Calculated properties

clean W(110), tetrakis(tert-butoxo)hafnium adsorbed on a full inhibitor layer of butylphosphonic acid (bound by BuPO3H2 → PC4H10O3* + ½ H2; 5.4 per nm²), 1.48 nm² cell by transition-state theory on r2SCAN+rVV10 (remark: not checked against measurements; with estimated vibrations) → log10 k_des (k_des in s⁻¹) for desorption of the intact molecule at 150 °C 11.8
gas-phase dissociation Bi(NMe2) → Bi + NMe2 by PBE0-D3(BJ)//ωB97X-D3(BJ) (remark: not checked against measurements; a ground state's spin is unsure) → ΔE_diss(0 K) 1.54 eV
monoclinic P21/c HfO2 with 6.25% cation-site Cr doping and 1.56% of O sites vacant for charge compensation, stress-free, one quasi-random Hf30Cr2O63 cell by r2SCAN (remark: not checked against measurements) → tr(ε∞)/3 4.57
gaseous RuH2(PF3)2, name: dihydridobis(trifluorophosphine)ruthenium by ωB97X-D3(BJ) → zero point energy (ZPE) 1.018 eV
F on O's site in amorphous In-Ga-Zn oxide (In:Ga:Zn = 1:2:1), at an O site originally bonded to Ga at 1.82 Å, Ga at 1.90 Å, In at 2.20 Å, Fermi level at the conduction band minimum, against ½F2 and ½O2 by DD-PBE0 (remark: a learned potential made the glass; not checked against measurements; one site in one model; the ion has left its site, so it's more like an interstitial near a neutral vacancy) → formation energy at charge -1 0.20 eV
interstitial O in amorphous Ga-Zn oxide (Ga:Zn = 1:2), at a site where it rests at charge 0 as a peroxide ion, with O bonded to Ga at 1.89 Å, Zn at 2.03 Å, and O bonded to Zn at 2.05 Å, Zn at 2.23 Å, Zn at 2.24 Å by r2SCAN (remark: a learned potential made the glass; not checked against measurements, and a related check on crystals missed; the RPA puts such levels lower in energy; one site in one model) → Ec − ε(0/−2) 1.13 eV
elementary step CH2CHCHCH2* + * → CH2CHCHCH* + H* on C54-TiSi2(111) with Si termination by rev-vdW-DF2 → C–H distance in the transition state, breaking bond 1.60 angstrom, absolute value of the transition-state imaginary frequency, frozen slab 841 cm-1, q_Bader(ads) at the TS -1.66 e, change in forward activation energy on including zero-point energy -0.13 eV
CH2CCHCCH(ads) on NiAl(110) with Al/Ni termination by rev-vdW-DF2 → adsorption zero-point energy difference, adsorbed minus free state 0.05 eV, Bader net charge Q_ads -2.07 e, adsorption-induced work function shift Δφ for a surface area of 0.94 nm² per adsorbate -0.58 eV, wavenumber of the stiffest harmonic adsorbate mode 3049 cm-1